| crystal | space group | case | experiment | theory | remark | result |
|---|---|---|---|---|---|---|
| a free-standing (210) film of 5 cation layers cut from antipolar orthorhombic (Pbca) HfO2 | - | indexed on a 10.0 × 5.2 × 5.0 Å cell, bare | - | one-shot HSE06 on r2SCAN+rVV10 orbitals and geometries | not checked against measurements | surface energy per unit area (mean of both faces) 1.76 J m-2; relative energy with the bulk monoclinic (P21/c) phase set to zero 858.3 meV per cation; parent-crystal ΔE vs. bulk monoclinic (P21/c) 56.9 meV per cation |
| unsupported (101) slab of rutile TiO₂ (space group P42/mnm) containing 6 cation layers | - | cell: 2×1, cell area: 50 Å², NH₃ uptake: 1 per face per cell | - | r2SCAN on r2SCAN+rVV10 geometries | not checked against measurements | surface energy per unit area (mean of both faces, relative to the crystal and free NH3 at 0 K) 0.80 J m-2; average adsorption energy E_ads per NH₃ molecule, referenced to the clean slab (negative if favourable) -1.366 eV |
| molybdenum (Mo) | Im3̄m | (833) slab, non-reconstructed, misoriented from the (211) plane | Mo (Im-3m): mean surface energy 1.96 J/m² (at melting point) | RPBE on rescaled PBEsol geometries | not checked against measurements | surface energy per unit area 2.87 J m-2 |
| substrate-free Hf₀.₅Zr₀.₅O₂ film with a thickness of 6 cation layers, cut parallel to the (010) plane of the polar Pca21 crystal | - | c is the polar axis, cation planes alternate between Hf and Zr, 1×2 surface unit cell, nothing adsorbed | - | one-shot HSE06 on r2SCAN+rVV10 orbitals and geometries | not checked against measurements; it may have no barrier to the lower form; only metastable | surface energy per unit area (mean of both faces) 1.83 J m-2; relative energy with the bulk monoclinic (P21/c) phase set to zero 572.4 meV per cation |
| unsupported (101) slab of rutile GeO₂ (space group P42/mnm) containing 6 cation layers | - | under +2% biaxial strain, clean surfaces | - | r2SCAN on r2SCAN+rVV10 geometries | not checked against measurements | surface energy per unit area (mean of both faces, relative to the equally strained crystal) 1.60 J m-2; energy relative to the bulk rutile (P42/mnm) phase without strain 422.4 meV per cation; energy of the equally strained crystal that it was cut from relative to the bulk rutile (P42/mnm) phase without strain 20.7 meV per cation; abs. face-to-face vacuum-level offset 0.00 eV |
| Al3Ta | I4/mmm | (213) surface, outer planes as cut: Ta/Al/Al/Al at depths of 0.0/0.4/0.7/1.1 Å, axes: 3.8 × 3.8 × 8.6 Å | - | optB88-vdW//rev-vdW-DF2 | not checked against measurements | surface energy per unit area (at mid-range chemical potentials) 2.50 J m-2 |
| a free-standing (001) film of 6 cation layers cut from α-PbO2-type (Pbcn) SnO2 | - | indexed on a 4.7 × 5.7 × 5.2 Å cell, bare | - | LDA on r2SCAN+rVV10 geometries | not checked against measurements | surface energy per unit area (mean of both faces) 1.81 J m-2; ΔE vs. bulk rutile (P42/mnm) 546.7 meV per cation; E_bulk(parent crystal) − E_bulk(rutile, P42/mnm) 36.8 meV per cation; abs. face-to-face vacuum-level offset 0.00 eV |
| Pd2Si | P-62m | (10-10) surface, outer planes as cut: Si/Pd/Pd2Si/Pd at depths of 0.0/0.4/1.9/3.4 Å | - | optB88-vdW//rev-vdW-DF2 | not checked against measurements | surface energy per unit area (at mid-range chemical potentials) 1.79 J m-2 |